First-principles data

Formula & System & Method & Remark & Adsorption energy (negative if bound) [eV] \\
\hline
H$_{2}$O on α-SiO$_{2}$(0001) (quartz) with 9.7 F/nm² & coverage 0.70 per nm², intact & RPA@PBEsol//r2SCAN+rVV10 & not checked against measurements & -0.23 \\
SiH$_{2}$Cl$_{2}$ on Si(111) terminated by one CH$_{3}$ group per surface Si atom & coverage 0.87 per nm², intact & ωB97M-V//r2SCAN+rVV10 & not checked against measurements & -0.30 \\
NF$_{3}$ adsorbed on amorphous Al$_{2}$O$_{3}$ (F: 7.2 nm⁻²) & coverage 0.90 per nm², intact & ωB97M-V//r2SCAN+rVV10 & not checked against measurements; partly dissociated, with a bond stretched by over 18%; one small patch, and a learned potential made the glass; the surface is metastable, as it has a lower form; at best metastable, as a reacted form is lower in r2SCAN+rVV10 & -0.32 \\
O$_{2}$ over fluorinated m-HfO$_{2}$(001) (7.6 F_br per nm²) & coverage 0.95 per nm², intact & ωB97M-V//r2SCAN+rVV10 & not checked against measurements; one of several forms of this termination; the surface is metastable, as it has a lower form & -0.26 \\
BuOH adsorbed on Ru(0001), with a quarter layer of O in hcp hollows (2×2) & coverage 0.99 per nm², intact & rev-vdW-DF2 & not checked against measurements & -1.19 \\